Computed values

crystal & symmetry & case & functional & remark & result \\
\hline
cubic hafnium pyrovanadate & Pa-3, #205 & Ge atom occupying an O lattice site (next to 2 V), 1 in every 28 substituted & r²SCAN & - & net magnetic moment of the simulation cell (spin only) 2 μ_B \\
uranium iron arsenide (UFeAs2) & P4/nmm, #129 & (100)-oriented surface, t_film = 3.9 Å & DFT-LDA & - & net magnetization 0.0 μ_B/atom \\
MgZnGeSiO6 & Cc & - & r²SCAN & - & mass density 4.335 g/cc; average distance from each atom to its closest neighbor 1.744 angstrom; length of lattice vector a 9.730 angstrom; length of lattice vector b 9.055 angstrom; c 5.200 angstrom; β angle of the conventional unit cell 106.7 ° \\
InSb3STe5 & Cm & sheet, 2 layers & rVV10 & - & energy of cleavage 0.4 J/m^2 \\
lead titanium oxide (PbTi2O5) & Pmmn, #59 & neutral Pb monovacancy, pure-element reservoirs, 32-atom supercell & DFT-LDA & doubtful: it includes the strain energy of another functional's geometry & E_f 4.5 eV \\
SnPt3S3Se5 & Pm & neutral S vacancy (next to 1 Pt and 2 Sn), 24-atom cell, from the pure elements & HSE06+D3(BJ) & doubtful: it includes the strain energy of another functional's geometry & E_f 1.9 eV \\
Ga8As5Sb3 & Pmm2, #25 & neutral As on the Ga site (site 1 of 6), 32-atom simulation cell & HSE & - & computed occupied-unoccupied gap 0.000 eV \\
Ba-Mg compound BaMg3 & P63/mmc, #194 & (0001)-oriented surface, t_film = 10.7 Å & SCAN+rVV10 & doubtful: it includes the strain energy of another functional's geometry & surface energy γ 0.5 J/m^2 \\
Nb-W-Mo compound Nb3W3Mo2 & Immm, #71 & (100)-oriented surface, t_film = 9.0 Å & GGA-PBEsol & - & density of states within about 0.2 eV of the Fermi energy 0.743 states/eV per atom \\
manganese disilicide (MnSi2) & I4/mmm, #139 & (001)-oriented surface, t_film = 14.6 Å & DFT-LDA & doubtful: it includes the strain energy of another functional's geometry & surface energy γ 2.3 J/m^2 \\
Sr2SeBr2 & R-3m, #166 & two-dimensional crystal, 1L & PBEsol+D3(BJ)+SOC & - & computed min. direct gap 3.617 eV \\
SiGe3C6 & Cm & - & MACE-MPA-0 (machine-learned potential) & - & cell volume per atom 11 Å³/atom \\
Ni-Cu compound Ni3Cu & Imm2, #44 & (100)-oriented surface, t_film = 6.1 Å & GGA-PBEsol & - & electron work function 4.7 eV \\
SrCo2GeP & I4mm, #107 & (100)-oriented surface, t_film = 3.8 Å & r²SCAN & - & density of states within about 0.2 eV of the Fermi energy 0.702 states/eV per atom \\
monoclinic CaGe2O5 & - & Co atom occupying a Ca lattice site, 1 in every 4 substituted & r²SCAN+rVV10 & - & computed widest band gap in the vicinity of the Fermi level 2.098 eV; computed occupied-unoccupied gap 2.098 eV \\
VNICl3 & - & two-dimensional crystal & LAK & - & computed widest band gap in the vicinity of the Fermi level 1.473 eV; computed occupied-unoccupied gap 1.473 eV \\